Simulation summary

We ran r²SCAN on an O atom (neighbours Ga at 1.83 Å (which has 4 O), Zn at 1.90 Å (4 O), Ga at 1.96 Å (3 O); 2.8 Å from the defect) at interstitial H (charge -1; as H on metal; nearest metals Ga at 1.5 Å, Ga at 3.6 Å, Ga at 3.6 Å and Zn at 3.9 Å) in low-density amorphous InGaZnO4 (4.75 g/cm³) (remark: such values missed their lab check; a learned potential made the glass; usually not the lowest form at this charge) and found that its quadrupole coupling C_Q of ¹⁷O is 5.75 MHz and its field-gradient asymmetry η is 0.45.